Simulation summary

bond cleavage in gaseous ZrH2F⁻ yielding ZrH2⁻ and a neutral F atom / ωB97M-V//ωB97X-D3(BJ) (remark: not checked against measurements; a ground state's spin is unsure) / dissociation energy at 0 K 6.98 eV
the gas-phase dissociation GaMe2Ph⁺ → GaMe2 + Ph⁺ / ωB97M-V//ωB97X-D3(BJ) (remark: not checked against measurements) / dissociation energy at 0 K 3.32 eV
reaction ReI4⁺(g) → ReI3⁺(g) + I(g) / ωB97M-V//ωB97X-D3(BJ) (remark: not checked against measurements) / dissociation energy at 0 K 2.16 eV
bond cleavage in gaseous WF3Cl3⁻ yielding WF3Cl2⁻ and a neutral Cl atom / ωB97M-V//ωB97X-D3(BJ) (remark: not checked against measurements) / dissociation energy at 0 K 3.53 eV